Calculated properties

Task: estimate the PET-OMat-S (machine-learned potential) result for Au1 In4 [Ccce].
Answer: lowest Γ-point phonon frequency excluding acoustic modes (imaginary reported as negative) 27.13 cm⁻¹

Task: estimate the SevenNet-0+D3(BJ) (machine-learned potential) result for Cs2 F1 H1 [R-3m].
Answer: lowest Γ-point phonon frequency excluding acoustic modes (imaginary reported as negative) 41.83 cm⁻¹

Q: What does MEAM (force field) give for Fe2CoNi2 [I4mm]?
A: The lowest Γ-point phonon frequency excluding acoustic modes (imaginary reported as negative) is 97.95 cm⁻¹.

Q: What does SevenNet-0 (machine-learned potential) give for Al2 Co1 Cu1 [Pmc21]?
A: The lowest Γ-point phonon frequency excluding acoustic modes (imaginary reported as negative) is 92.25 cm⁻¹.

Task: estimate the PET-MAD-S 1.6 (machine-learned potential) result for In1 N6 Sc5 [Cmmm].
Answer: lowest Γ-point phonon frequency excluding acoustic modes (imaginary reported as negative) 156.6 cm⁻¹

Task: estimate the GGA-PBEsol result for Nb1 Si4 W1 [Cmmm].
Answer: lowest Γ-point phonon frequency excluding acoustic modes (imaginary reported as negative) 164.6 cm⁻¹

Task: estimate the GGA-PBE result for O4 P1 V1 [I-4] (remark: doubtful).
Answer: lowest Γ-point phonon frequency excluding acoustic modes (imaginary reported as negative) 118.4 cm⁻¹

Task: estimate the PET-OMAD-S (machine-learned potential) result for Ge5 Si1 Ta3 [C2].
Answer: lowest Γ-point phonon frequency excluding acoustic modes (imaginary reported as negative) 100.3 cm⁻¹

Q: What does EAM (force field) give for Mo2 Ta2 W1 [C2/m]?
A: The lowest Γ-point phonon frequency excluding acoustic modes (imaginary reported as negative) is 90.57 cm⁻¹.

Q: What does GGA-PBEsol give for Cu1 In1 S1 Te1 [R3m]?
A: The lowest Γ-point phonon frequency excluding acoustic modes (imaginary reported as negative) is 33.07 cm⁻¹.

Q: What does PET-OMat-S (machine-learned potential) give for ordered Ge0.5SiSn0.5C [Cm]?
A: The lowest Γ-point phonon frequency excluding acoustic modes (imaginary reported as negative) is 111.3 cm⁻¹.

Q: What does GGA-PBE give for N2 V1 W1 [P-6m2]?
A: The lowest Γ-point phonon frequency excluding acoustic modes (imaginary reported as negative) is 202.3 cm⁻¹.

Task: estimate the MACE-MPA-0 (machine-learned potential) result for PtNiGeSi [P4mm].
Answer: lowest Γ-point phonon frequency excluding acoustic modes (imaginary reported as negative) 64.54 cm⁻¹

Task: estimate the GGA-PBEsol result for Al1 Au1 Mn2 [Pmmm].
Answer: lowest Γ-point phonon frequency excluding acoustic modes (imaginary reported as negative) 127.6 cm⁻¹

Q: What does PET-OMat-S (machine-learned potential) give for Ni1 Pt1 Si1 [P3m1]?
A: The lowest Γ-point phonon frequency excluding acoustic modes (imaginary reported as negative) is 92.87 cm⁻¹.

Q: What does SevenNet-0 (machine-learned potential) give for As2 In3 P1 [C2221]?
A: The lowest Γ-point phonon frequency excluding acoustic modes (imaginary reported as negative) is 53.23 cm⁻¹.